Relaxed structures from a DFT study of SiF3 adsorbed on Ru/Si-terminated CsCl-type RuSi(110) precovered with 3.1 Cl per nm²

They can include metastable forms and reference structures, such as a clean host or a free molecule. Learned potentials proposed many of the starting structures, and made any amorphous part.

A slab (Cl3F3Ru32Si33), relaxed in rev-vdW-DF2 with the first 32 atoms held:
71
Lattice="10.1525 0 0 -3.3842 9.5719 0 0 0 22.5" pbc="T T F"
Ru 0.846 1.196 6
Si 3.384 1.196 6
Ru 5.922 1.196 6
Si 8.46 1.196 6
Si 0 3.59 6
Ru 2.538 3.59 6
Si 5.076 3.59 6
Ru 7.614 3.59 6
Ru -0.846 5.982 6
Si 1.692 5.982 6
Ru 4.23 5.982 6
Si 6.768 5.982 6
Si -1.692 8.375 6
Ru 0.846 8.375 6
Si 3.384 8.375 6
Ru 5.922 8.375 6
Si 0 0 8.072
Ru 2.538 0 8.072
Si 5.076 0 8.072
Ru 7.614 0 8.072
Ru -0.846 2.393 8.072
Si 1.692 2.393 8.072
Ru 4.23 2.393 8.072
Si 6.768 2.393 8.072
Si -1.692 4.786 8.072
Ru 0.846 4.786 8.072
Si 3.384 4.786 8.072
Ru 5.922 4.786 8.072
Ru -2.538 7.179 8.072
Si 0 7.179 8.072
Ru 2.538 7.179 8.072
Si 5.076 7.179 8.072
Ru 0.821 1.209 10.113
Ru 5.913 1.208 10.098
Ru 2.55 3.578 10.131
Ru 7.622 3.581 10.122
Ru -0.851 5.989 10.102
Ru 4.231 5.979 10.112
Ru 0.842 8.38 10.107
Ru 5.93 8.372 10.096
Si 3.391 1.2 10.162
Si 8.437 1.175 10.155
Si 0.002 3.615 10.188
Si 5.098 3.574 10.209
Si 1.69 5.986 10.16
Si 6.775 5.987 10.156
Si -1.699 8.383 10.216
Si 3.373 8.382 10.183
Ru 7.633 0.002 12.122
Ru 2.585 0.059 12.148
Ru 0.853 4.848 12.136
Ru 4.257 2.306 12.173
Si 1.569 2.422 12.218
Ru 9.283 2.356 12.228
Si -1.629 4.735 12.218
Si 3.503 4.703 12.178
Ru 5.995 4.848 12.155
Ru 2.473 7.142 12.153
Ru 7.602 7.134 12.151
Si -0.062 7.231 12.229
Si 5.007 7.253 12.218
Si 1.753 9.504 12.23
Si -3.364 9.561 12.229
Si 6.755 2.433 12.279
Cl 2.745 1.741 14.192
Cl 2.508 5.474 14.16
Cl 6.049 6.362 14.227
Si 9.176 2.338 14.612
F 7.701 2.515 15.244
F 9.724 0.988 15.302
F -0.123 3.513 15.306

A slab (Cl3F3Ru32Si33), relaxed in rev-vdW-DF2 with the first 32 atoms held:
71
Lattice="10.1525 0 0 -3.3842 9.5719 0 0 0 22.5" pbc="T T F"
Ru 0.846 1.196 6
Si 3.384 1.196 6
Ru 5.922 1.196 6
Si 8.46 1.196 6
Si 0 3.59 6
Ru 2.538 3.59 6
Si 5.076 3.59 6
Ru 7.614 3.59 6
Ru -0.846 5.982 6
Si 1.692 5.982 6
Ru 4.23 5.982 6
Si 6.768 5.982 6
Si -1.692 8.375 6
Ru 0.846 8.375 6
Si 3.384 8.375 6
Ru 5.922 8.375 6
Si 0 0 8.072
Ru 2.538 0 8.072
Si 5.076 0 8.072
Ru 7.614 0 8.072
Ru -0.846 2.393 8.072
Si 1.692 2.393 8.072
Ru 4.23 2.393 8.072
Si 6.768 2.393 8.072
Si -1.692 4.786 8.072
Ru 0.846 4.786 8.072
Si 3.384 4.786 8.072
Ru 5.922 4.786 8.072
Ru -2.538 7.179 8.072
Si 0 7.179 8.072
Ru 2.538 7.179 8.072
Si 5.076 7.179 8.072
Ru 0.859 1.193 10.112
Ru 5.944 1.179 10.119
Ru 2.548 3.578 10.111
Ru 7.605 3.594 10.107
Ru -0.838 5.979 10.096
Ru 4.246 5.976 10.092
Ru 0.84 8.381 10.108
Ru 5.911 8.38 10.118
Si 3.399 1.183 10.22
Si 8.479 1.213 10.191
Si 0.001 3.591 10.157
Si 5.081 3.591 10.159
Si 1.699 5.974 10.183
Si 6.762 5.987 10.214
Si 3.371 8.348 10.16
Si -1.687 8.379 10.157
Ru -0.855 2.468 12.134
Ru -2.512 7.247 12.142
Ru 2.548 7.183 12.123
Si 5.058 0.016 12.218
Si 10.082 0.036 12.188
Ru 4.262 2.468 12.155
Ru 0.771 4.759 12.152
Si 3.313 4.824 12.181
Ru 5.844 4.78 12.16
Si 8.389 4.836 12.164
Ru -0.909 9.535 12.167
Ru 4.211 9.536 12.23
Si 1.796 2.32 12.286
Si 6.848 2.309 12.273
Si 0.083 7.104 12.289
Si 5.117 7.186 12.272
Cl 5.718 3.128 14.214
Cl 0.71 3.182 14.205
Cl -1.071 7.921 14.236
Si 4.257 9.4 14.614
F 5.016 8.113 15.226
F 8.378 1.073 15.319
F 2.804 9.35 15.307

A slab (Cl3F3Ru32Si33), relaxed in rev-vdW-DF2 with the first 32 atoms held:
71
Lattice="10.1525 0 0 -3.3842 9.5719 0 0 0 22.5" pbc="T T F"
Ru 0.846 1.196 6
Si 3.384 1.196 6
Ru 5.922 1.196 6
Si 8.46 1.196 6
Si 0 3.59 6
Ru 2.538 3.59 6
Si 5.076 3.59 6
Ru 7.614 3.59 6
Ru -0.846 5.982 6
Si 1.692 5.982 6
Ru 4.23 5.982 6
Si 6.768 5.982 6
Si -1.692 8.375 6
Ru 0.846 8.375 6
Si 3.384 8.375 6
Ru 5.922 8.375 6
Si 0 0 8.072
Ru 2.538 0 8.072
Si 5.076 0 8.072
Ru 7.614 0 8.072
Ru -0.846 2.393 8.072
Si 1.692 2.393 8.072
Ru 4.23 2.393 8.072
Si 6.768 2.393 8.072
Si -1.692 4.786 8.072
Ru 0.846 4.786 8.072
Si 3.384 4.786 8.072
Ru 5.922 4.786 8.072
Ru -2.538 7.179 8.072
Si 0 7.179 8.072
Ru 2.538 7.179 8.072
Si 5.076 7.179 8.072
Ru 0.86 1.192 10.101
Ru 5.923 1.181 10.094
Ru 2.522 3.592 10.116
Ru 7.608 3.597 10.103
Ru -0.829 5.965 10.113
Ru 4.244 5.976 10.094
Ru 0.84 8.38 10.106
Ru 5.929 8.357 10.104
Si 3.383 1.188 10.22
Si 8.467 1.185 10.153
Si -0.013 3.571 10.198
Si 5.074 3.592 10.154
Si 1.716 6.003 10.161
Si 6.77 5.979 10.225
Si -1.68 8.37 10.163
Si 3.388 8.371 10.19
Ru 7.609 0.051 12.143
Ru 4.246 2.449 12.133
Ru 9.256 2.388 12.124
Ru 2.549 7.187 12.126
Si 0.003 0.004 12.224
Si 5.071 0.005 12.233
Si 6.789 2.369 12.212
Ru 0.843 4.792 12.226
Si 3.316 4.796 12.207
Ru 5.847 4.767 12.156
Si 8.45 4.801 12.215
Ru -2.519 7.237 12.155
Si 5.084 7.17 12.248
Ru -0.903 9.552 12.162
Si 1.713 2.404 12.252
Si 0.054 7.12 12.276
Cl 9.115 0.63 14.243
Cl 5.769 3.097 14.223
Cl -1.077 7.929 14.239
Si 0.916 4.682 14.608
F 1.637 3.373 15.218
F -0.534 4.676 15.31
F 1.697 5.91 15.297

A slab (Cl3F3Ru32Si33), relaxed in rev-vdW-DF2 with the first 32 atoms held:
71
Lattice="10.1525 0 0 -3.3842 9.5719 0 0 0 22.5" pbc="T T F"
Ru 0.846 1.196 6
Si 3.384 1.196 6
Ru 5.922 1.196 6
Si 8.46 1.196 6
Si 0 3.59 6
Ru 2.538 3.59 6
Si 5.076 3.59 6
Ru 7.614 3.59 6
Ru -0.846 5.982 6
Si 1.692 5.982 6
Ru 4.23 5.982 6
Si 6.768 5.982 6
Si -1.692 8.375 6
Ru 0.846 8.375 6
Si 3.384 8.375 6
Ru 5.922 8.375 6
Si 0 0 8.072
Ru 2.538 0 8.072
Si 5.076 0 8.072
Ru 7.614 0 8.072
Ru -0.846 2.393 8.072
Si 1.692 2.393 8.072
Ru 4.23 2.393 8.072
Si 6.768 2.393 8.072
Si -1.692 4.786 8.072
Ru 0.846 4.786 8.072
Si 3.384 4.786 8.072
Ru 5.922 4.786 8.072
Ru -2.538 7.179 8.072
Si 0 7.179 8.072
Ru 2.538 7.179 8.072
Si 5.076 7.179 8.072
Ru 0.86 1.192 10.11
Ru 5.915 1.2 10.108
Ru 2.546 3.579 10.112
Ru 7.62 3.582 10.097
Ru -0.853 5.99 10.107
Ru 4.222 5.992 10.118
Ru 0.87 8.361 10.119
Ru 5.933 8.363 10.092
Si 3.402 1.187 10.22
Si 8.47 1.193 10.183
Si -0.001 3.587 10.157
Si 5.074 3.584 10.157
Si 1.682 5.96 10.192
Si 6.762 5.987 10.214
Si -1.693 8.37 10.159
Si 3.406 8.397 10.16
Ru 5.866 4.739 12.142
Ru 0.772 4.769 12.134
Ru 4.23 9.56 12.124
Si 5.055 0.012 12.218
Si 10.092 0.055 12.181
Ru -0.846 2.473 12.152
Ru 4.244 2.464 12.167
Si 3.327 4.84 12.188
Si 8.389 4.836 12.164
Ru 2.565 7.208 12.231
Ru -2.56 7.254 12.16
Ru -0.907 9.517 12.155
Si 1.796 2.319 12.285
Si 6.866 2.34 12.289
Si 0.106 7.132 12.273
Si 5.083 7.137 12.273
Cl 0.623 3.058 14.204
Cl 5.713 3.158 14.236
Cl -1.041 7.93 14.214
Si 2.707 7.206 14.614
F 4.166 6.883 15.226
F 1.754 6.118 15.32
F 2.301 8.603 15.307

A slab (Cl3F3Ru32Si33), relaxed in rev-vdW-DF2 with the first 32 atoms held:
71
Lattice="10.1525 0 0 -3.3842 9.5719 0 0 0 22.5" pbc="T T F"
Ru 0.846 1.196 6
Si 3.384 1.196 6
Ru 5.922 1.196 6
Si 8.46 1.196 6
Si 0 3.59 6
Ru 2.538 3.59 6
Si 5.076 3.59 6
Ru 7.614 3.59 6
Ru -0.846 5.982 6
Si 1.692 5.982 6
Ru 4.23 5.982 6
Si 6.768 5.982 6
Si -1.692 8.375 6
Ru 0.846 8.375 6
Si 3.384 8.375 6
Ru 5.922 8.375 6
Si 0 0 8.072
Ru 2.538 0 8.072
Si 5.076 0 8.072
Ru 7.614 0 8.072
Ru -0.846 2.393 8.072
Si 1.692 2.393 8.072
Ru 4.23 2.393 8.072
Si 6.768 2.393 8.072
Si -1.692 4.786 8.072
Ru 0.846 4.786 8.072
Si 3.384 4.786 8.072
Ru 5.922 4.786 8.072
Ru -2.538 7.179 8.072
Si 0 7.179 8.072
Ru 2.538 7.179 8.072
Si 5.076 7.179 8.072
Ru 0.861 1.192 10.111
Ru 5.915 1.201 10.108
Ru 2.546 3.578 10.112
Ru 7.62 3.583 10.097
Ru -0.853 5.99 10.107
Ru 4.222 5.992 10.118
Ru 0.87 8.361 10.119
Ru 5.933 8.363 10.092
Si 3.402 1.187 10.22
Si 8.47 1.193 10.183
Si -0.001 3.588 10.157
Si 5.074 3.584 10.157
Si 1.682 5.96 10.191
Si 6.762 5.987 10.214
Si -1.693 8.37 10.159
Si 3.406 8.397 10.159
Ru 5.866 4.739 12.142
Ru 0.773 4.77 12.134
Ru 4.229 9.561 12.123
Si 5.055 0.013 12.218
Si 10.092 0.055 12.181
Ru -0.846 2.473 12.152
Ru 4.244 2.464 12.167
Si 3.327 4.841 12.189
Si 8.389 4.836 12.164
Ru 2.566 7.21 12.231
Ru -2.56 7.255 12.16
Ru -0.906 9.517 12.155
Si 1.796 2.32 12.286
Si 6.866 2.34 12.288
Si 0.106 7.131 12.272
Si 5.083 7.138 12.273
Cl 0.621 3.056 14.204
Cl 5.711 3.16 14.237
Cl -1.042 7.923 14.213
Si 2.702 7.221 14.614
F 4.175 6.98 15.231
F 1.807 6.084 15.319
F 2.22 8.594 15.305
